We ran DFT (r2SCAN) on GaMoPt6 (#123) and found that its density of states at the Fermi level with spin-orbit coupling is 0.54 per eV per atom.

When Cu2Si (#8) is calculated with DFT (r2SCAN), the reflectance at 450 nm is 66 %, the reflectance at 550 nm is 67 %, the reflectance at 633 nm is 65 % and the reflectance at 650 nm is 64 %.

We ran DFT (r2SCAN) on InNTiY2 (#123) and found that its absorptive part of the interband relative permittivity at 0.5 eV is 20, its absorptive part of the interband relative permittivity at 0.75 eV is 20, its absorptive part of the interband relative permittivity at 1 eV is 18, its absorptive part of the interband relative permittivity at 1.25 eV is 20, its absorptive part of the interband relative permittivity at 1.5 eV is 20 and its absorptive part of the interband relative permittivity at 2 eV is 18.

We ran DFT (r2SCAN) on Co4GeN (#15) and found that its total magnetic moment per atom is 0.00 μB/atom.

When FePS (Pmn21) is calculated with DFT (r2SCAN), the max. atomic-sphere spin moment ms is 0.97 Bohr magnetons, the average spin splitting within 1 eV below the valence band maximum is 0.091 eV, the average spin splitting within 1 eV above the conduction band minimum is 0.065 eV, the maximal spin polarization P of the charge current is 22 % and the energy change from the most favourable altermagnetic order to the most favourable competing order is 0.5 meV per magnetic atom.

When F4K2O2Ru (#12) is calculated with DFT (r2SCAN), the energy separation ΔE to the next valence band is 1.48 eV.

We ran DFT (r2SCAN) on Au2Cu3Zn3 (#47) and found that its reflectance at 450 nm is 56 %, its reflectance at 550 nm is 58 %, its reflectance at 633 nm is 84 % and its reflectance at 650 nm is 87 %.

We ran DFT (r2SCAN) on K2NpO12Ta3 (#166) and found that its EFG Vzz (K) is 0.90 ×10²¹ V/m², its asymmetry parameter of the electric field gradient at K is 0.00, its magnitude of the K quadrupole coupling constant is 1.31 MHz, its position of the highest-frequency peak in the potassium NQR spectrum is 0.655 MHz, its EFG Vzz (Np) is 0.41 ×10²¹ V/m² and its asymmetry parameter of the electric field gradient at Np is 0.00.

When CrLiO6Si2 (#14) is calculated with r2SCAN+U, the G is 80.4 GPa, the Young's modulus is 194 GPa, the Poisson ratio is 0.20, the mass per unit volume is 3.47 g/cm3, the K is 106 GPa and the universal anisotropy factor AU is 0.33.

We ran DFT (r2SCAN) on CsXeF7 (P213) and found that its magnitude of the Xe quadrupole coupling constant is 8.94 MHz and its position of the highest-frequency peak in the xenon NQR spectrum is 4.47 MHz.

We ran DFT (r2SCAN) on B4LuO12Sc3 (#2) and found that its mean atomic volume is 10.3 Å³ per atom.

We ran DFT (r2SCAN) on In9Pd4Tb11 (#65) and found that its EFG Vzz (Pd) is 12.8 ×10²¹ V/m², its asymmetry parameter of the electric field gradient at Pd is 0.51, its magnitude of the Pd quadrupole coupling constant is 204 MHz and its position of the highest-frequency peak in the palladium NQR spectrum is 58.4 MHz.